Ti3Sn2N5 (C2/m), -2% biaxial strain in the (010) plane by PBEsol => density of electronic states g(E) within roughly 0.2 eV on either side of the Fermi level 0.440 states/eV per atom, strain-induced change in total energy 8.840 meV atom⁻¹, ⟨σ∥⟩ (tension positive) -6.100 GPa
anatase (titanium dioxide), +2.25% shear strain between [001] and [100] by DD-RSH-CAM => calculated min. direct gap 4.952 eV [experiment: unstrained TiO2 (anatase, I41/amd): smallest direct gap = 3.5 eV]
GaAl4PSb4 (R3m) by r²SCAN => effective mass of electrons 0.14 m_0
Ga3Al5PAs7 (Pm), +1.6% uniaxial strain along [001], other dimensions held by PBEsol => harmonic average of the effective mass of holes over crystal directions 0.188 m_0, strain-induced change in total energy 2.424 meV atom⁻¹, uniaxial normal stress (compression negative) 2.217 GPa
FeIr2 (C2/m), spins parallel by TM => maximum site-projected spin moment 2.351 Bohr magnetons
Ga3Al2P4Sb (R3m) by LAK => average volume per atom 22.6 Å³ per atom
Rh4Ru (R-3m), on the lattice of Rh4Ni by HSE06 => density of electronic states g(E) within roughly 0.2 eV on either side of the Fermi level 0.862 states/eV per atom
Ta2W3N5 (Amm2), at 2.5 GPa by PBEsol => density of electronic states g(E) within roughly 0.2 eV on either side of the Fermi level 0.374 states/eV per atom
AgInSeTe (R3m), +2.4% biaxial strain in the (0001) plane, other dimensions held by HSE06 (remark: doubtful) => average vF 3.905 10⁵ m/s
Ru2Ni6Si3Ge (Pm) by r²SCAN => calculated Eg 0.00 eV
In4Al2P5As (P3m1) by vdW-DF3-opt2 => calculated min. direct gap 0.641 eV
In4AlP3Sb2 (I-4m2) by r²SCAN => average volume per atom 28.2 Å³ per atom
NiPt3 (P4/mmm) by PBEsol+SOC (remark: not the ground state) => density of electronic states g(E) within roughly 0.2 eV on either side of the Fermi level 1.588 states/eV per atom, maximum site-projected spin moment 0.547 Bohr magnetons, maximum absolute local orbital moment 0.043 Bohr magnetons
MnPd5 (Cmmm) by r²SCAN (remark: doubtful: it includes the strain energy of another functional's geometry) => heat of formation -0.25 eV/atom
Sn2Zr2Se7Te (Pm) by rev-vdW-DF2 => heat of formation -0.76 eV/atom
C7H7NO3Se (P-1) by rVV10 => bulk modulus 17 GPa